At the DFT-LDA level, Ca₆HfSe₅S₃ in Fmm2 shows a heat of formation of -2.03 eV/atom. According to DFT-LDA, Na₂YAgI₆ in R3 has a heat of formation of -1.42 eV/atom. At the MACE-MPA-0 (machine-learned potential) level, RhAl5 in P4/mmm shows a heat of formation of -0.34 eV/atom. At the r2SCAN meta-GGA level, B2 CoFe in Pm-3m shows a heat of formation of -0.23 eV/atom. At the DFT (PBEsol) level, TiMnRu₂ in P4/mmm shows a heat of formation of -0.34 eV/atom. At the HSE06 hybrid DFT level, Au₃In₄ in Cmmm (remark: doubtful: it includes the strain energy of another functional's geometry) shows a heat of formation of -0.16 eV/atom. According to PET-OMat-S (machine-learned potential), NiAg in R3̄m has a heat of formation of 0.21 eV/atom. At the DFT (PBEsol) level, Ta₂VC₃ in P3̄m1 shows a heat of formation of -0.60 eV/atom. At the HSE06 hybrid DFT level, CsRbPdH₄ in Pmmm shows a heat of formation of -0.34 eV/atom. At the MACE-MPA-0 (machine-learned potential) level, Sc3Rh2Ag in P4/mmm shows a heat of formation of -0.77 eV/atom. According to DFT-LDA, VIr₃ in P6₃/mmc has a heat of formation of -0.52 eV/atom. According to HSE06 hybrid DFT, Ag₃CuCl₄ in I4̄2m has a heat of formation of -0.62 eV/atom. According to r2SCAN meta-GGA, SrIrAl₄Si₂ in P4/mmm has a heat of formation of -0.61 eV/atom. At the r2SCAN meta-GGA level, Hf₂Pd₃Pt₃ in Fmmm shows a heat of formation of -1.04 eV/atom. At the PET-OMat-S (machine-learned potential) level, K₃NaCu₂As₂ in Pm shows a heat of formation of -0.34 eV/atom. At the DFT-LDA level, Sr₂IrCuC in P4/mmm (remark: doubtful: it includes the strain energy of another functional's geometry) shows a heat of formation of -0.01 eV/atom.